First-principles data

AuAgMgSr (No. 160) by r²SCAN → elastic constant (C11) 88.8 GPa, elastic constant (C12) 40.8 GPa, elastic constant (C13) 25.2 GPa, elastic constant (C33) 53.8 GPa, elastic constant (C44) 17.7 GPa, elastic constant (C14) 1.4 GPa
As₂Se₅ (No. 43) by r2SCAN+rVV10 → elastic constant (C44) 6.8 GPa, elastic constant (C55) 14.0 GPa, elastic constant (C66) 7.8 GPa
Pt₃NiSi₄ (No. 11) by r²SCAN → elastic constant (C11) 296 GPa, elastic constant (C12) 146 GPa, elastic constant (C13) 129 GPa, elastic constant (C22) 264 GPa, elastic constant (C23) 151 GPa, elastic constant (C33) 293 GPa
VCsHP₃O₁₀ (No. 15) by r2SCAN+U → elastic constant (C44) 57.8 GPa, elastic constant (C55) 44.9 GPa, elastic constant (C66) 41.5 GPa, elastic constant (C15) 21.1 GPa, elastic constant (C25) -2.9 GPa, elastic constant (C35) 10.7 GPa